Calculated properties

crystal	case	method	remark	basal-plane static dielectric constant at fixed strain	static dielectric constant along c at fixed strain
Gd-doped wurtzite AlN with Gd on 16.7% of cation sites	(0001) film, in-plane biaxial strain -1%, a single quasi-random Al₄₀Gd₈N₄₈ configuration	r²SCAN+rVV10	not checked against measurements	9.30	11.17
Sc-doped wurtzite GaN with Sc on 41.7% of cation sites	(0001) film, in-plane biaxial strain -2%, a single quasi-random Ga₂₈Sc₂₀N₄₈ configuration	r²SCAN+rVV10	not checked against measurements	10.58	12.48
Ca-Zr co-doped wurtzite GaN with 8.33% Ca and 8.33% Zr on the cation sites	(0001) film, in-plane biaxial strain -2%, a single quasi-random Ga₄₀Ca₄Zr₄N₄₈ configuration	r2SCAN	not checked against measurements	10.21	12.30
wurtzite Al0.67Sc0.33N with Ga on 16.7% of the cation sites	stress-free, one quasi-random Al24Sc16Ga8N48 cell	r²SCAN+rVV10	-	9.73	13.05
B-doped wurtzite Al₀.₆₇Sc₀.₃₃N with B on 16.7% of cation sites	cell and ions relaxed to zero stress, single Al₂₄Sc₁₆B₈N₄₈ SQS cell	LDA	-	11.52	17.72
Ga-doped wurtzite Al₀.₆₇Sc₀.₃₃N with Ga on 50% of cation sites	cell and ions relaxed to zero stress, single Ga₂₄Sc₁₆Al₈N₄₈ SQS cell	HSE06	-	10.01	12.62
wurtzite GaN with B on 4.17% of the cation sites	(0001) film at -3% biaxial strain, one quasi-random Ga46B2N48 cell	PBEsol	not checked against measurements	9.42	10.92
Mg-Ti co-doped wurtzite AlN with 16.7% Mg and 16.7% Ti on the cation sites	(0001) film, in-plane biaxial strain -3%, a single quasi-random Al₃₂Mg₈Ti₈N₄₈ configuration	PBEsol	not checked against measurements	9.66	11.39